Calculated properties

Task: estimate the PBEsol on HSE06 geometries result for Al on Ga's site next to Mn on Ga's site in wurtzite GaN (P63mc) (charge 0, spin 2, about Cs symmetry, nucleus: Ga with 4 N at 1.92 to 1.95 Å, 3.22 Å from the atom with the most spin, mean of 2 alike) (remark: the isotropic part lacks core polarization).
Answer: ⁶⁹Ga isotropic hyperfine coupling 18.8 MHz and ⁶⁹Ga anisotropic hyperfine parameter b (A∥ = a + 2b) 1.10 MHz

Task: estimate the PBEsol on HSE06 geometries result for the complex formed by a Be-for-Ga substitution and a Zr-for-Ga substitution in monoclinic Ga2O3 (charge +1, spin 1/2, on the Ga site with 4 O at a mean 1.84 Å and the Ga site with 6 O at a mean 2.00 Å, about C1 symmetry, nucleus: Ga with 6 O at 1.92 to 2.11 Å, 2.11 Å from the atom with the most spin) (remark: the isotropic part lacks core polarization).
Answer: ⁶⁹Ga isotropic hyperfine coupling -50.4 MHz and ⁶⁹Ga anisotropic hyperfine parameter b (A∥ = a + 2b) -0.90 MHz